With rev-vdW-DF2, we obtain for HCO adsorbed on the Ru(10-15) surface precovered with 5.9 × 10^14 C2H5/cm² (A = 1.35 nm²) (remark: this method missed its lab check on clean surfaces; the layer rearranges into a higher form than its reference, and a lower one may exist; the layer has a lower arrangement that the search missed; the search may have missed a lower arrangement of the layer) a formation energy E_f with respect to gaseous CH4, H2O and H2 of 1.18 eV and an E_ads − E_ads(clean surface), positive if weaker of 0.54 eV. Calculations on interstitial-type O defect near the boundary of a SiO2 layer on Si3N4 (distance 1.4 Å into a-Si3N4 from interface 2, bonding: 2 Si (charge +2), 2 Si (charge -2), EF = VBM of a-Si3N4, referenced to O2 molecules) with HSE06 hybrid DFT (remark: one site in one model; includes a wider rearrangement of the stack; its depth differs with its charge; not checked against measurements) yield a ΔEf, charge state +1 of -0.89 eV.